r²SCAN gives Hf2RuRh [Fm-3m] a Re ε$_{r}$ at 633 nm wavelength of 0.83 and an Im(ε) at 633 nm of 13.

r²SCAN+rVV10 gives C12H12N2S2 [P21] a B/G of 2.54, a longitudinal wave speed c$_{L}$ of 3.53 km/s, a v$_{t}$ of 1.80 km/s, a mean sound velocity v$_{m}$ of 2.01 km/s, a θ$_{D}$ of 276 K and a glass limit of κ$_{lat}$ of 0.84 W/m·K.

r²SCAN gives Sn$_{3}$InPd$_{4}$Y$_{2}$ [P$\bar{4}$m2] a reflectivity for light of wavelength 450 nm of 38 %, a reflectivity for light of wavelength 550 nm of 46 %, a reflectivity for light of wavelength 633 nm of 59 % and a reflectivity for light of wavelength 650 nm of 60 %.

r²SCAN+rVV10 predicts that RbCa2PuCl8 [P2/m] has a Pu-site μ$_{spin}$ magnitude (incl. SOC) of 4.55 μB and a total m$_{s}$ (with SOC) of 4.86 μB per formula unit.